First-principles data

fluorinated wurtzite ZnO(10-10) with 11.9 F per nm², surface Zn atom (bonded to 2 F and O, and to Cl of the adsorbate; 0.1 Å below the adsorbate-free surface's top heavy atom; one of 2 alike) beside reacted SiHCl3 (split into Cl2HSi (on O) and Cl (on Zn)), coverage 0.75 per nm²
functional: r²SCAN ΔSCF on r²SCAN+rVV10 geometries
remark: its lab check passed, but had no case like this; the surface is metastable, as it has a lower form; its calibration, in a metal, may not carry over; other products may be lower
Zn 2p3/2 binding energy (referenced to the vacuum level of the adsorbate-free surface, calibrated to one measured line): 1028.74 eV